HSE12s gives the (110) surface plane of tetragonal In2CuPd3 [P4/mmm, no. 123] (film 9.2 angstroms in thickness) (remark: doubtful: it includes the strain energy of another functional's geometry) an E_surf of 0.96 J/m2.
r2SCAN gives a neutral In-on-Yb antisite in YbCu4In [F-43m] (24-atom cell) an average displacement of first-nearest-neighbor atoms away from the defect site of -0.024 angstrom and a largest displacement magnitude among host-lattice atoms of 0.038 angstrom.
SevenNet-l3i5 (machine-learned potential) gives the (001) surface plane of ullmannite-type IrSbSe [P2_13, no. 198] (film 6.2 angstroms in thickness) an E_surf of 0.76 J/m2.
r2SCAN predicts that orthorhombic Ga2Sc5YO2 [Amm2, no. 38] has a density ρ of 4.636 g/cc, an avg. NN distance rNN of 2.382 angstrom, an a of 8.941 angstrom, a lattice parameter b of 3.403 angstrom, a lattice constant c of 11.42 angstrom and an average distance from Y to its 2 nearest neighbors of 2.390 angstrom.
PBEsol predicts that a (110)-oriented slab of Al2MnCr (with a thickness of about 10 Å) has an E_vac − EF of 4.58 eV.
PBEsol gives a neutral cobalt-on-rhodium antisite defect in tetragonal Al3Co2Rh [P4/mmm, no. 123] (24 atoms per supercell) an average displacement of first-nearest-neighbor atoms away from the defect site of -0.038 angstrom and a largest displacement magnitude among host-lattice atoms of 0.038 angstrom.
HSE06 predicts that the (010) surface plane of monoclinic NiRuMo [P2_1/m, no. 11] (film 4.2 angstroms in thickness) has an E_vac − EF of 4.70 eV.
PBEsol predicts that the (001) surface of NpS [Fm-3m] (13.5 Å film) has an avg. NN distance rNN of 2.670 angstrom, a slab thickness d between the centres of the outermost atoms of 11.17 angstrom and a minimum interatomic distance of 2.612 angstrom.
PBEsol gives monoclinic Mo6Nb [C2/m, no. 12] a mean density of states in a window of roughly ±0.4 eV centred on EF of 0.566 states/eV per atom.
PBEsol predicts that tetragonal GaZnAu2Sr [I-4m2, no. 119] has a B0 of 77 GPa.
PET-OMat-S (machine-learned potential) gives ZrIn2Al [I4/mmm] an enthalpy of formation of -0.27 eV atom⁻¹.
r2SCAN predicts that gallium-site tin (next to 4 N) in trigonal AlGa2N2P [P3m1, no. 156] (1 out of 8) has a mean density of states in a window of roughly ±0.4 eV centred on EF of 0.110 states/eV per atom.
PBEsol gives oxygen-site fluorine (site 6 of 12) in gamma-MoCuO4 [P-1, no. 2] (1 out of 24) a cell spin magnetic moment of 3 μB and a maximum local spin moment of 0.554 μB.
HSE06 gives lithium-site cobalt (site 3 of 3) in beta-TaLi3O4 (1 out of 12) an energy of substitution of 2.66 eV.
RS-DDH predicts that Sb substituting for S (next to 1 Hg and 3 Zn) in Cd2HgZn3S6 [P3m1] (1 in 18) has a calculated HOMO-LUMO energy gap ΔEHL of 0.000 eV.
r2SCAN gives a neutral vanadium-on-hafnium antisite defect (site 3 of 4) in triclinic TaHf4VC6 [P1, no. 1] (36 atoms per supercell) an average displacement of first-nearest-neighbor atoms away from the defect site of -0.043 angstrom and a largest displacement magnitude among host-lattice atoms of 0.076 angstrom.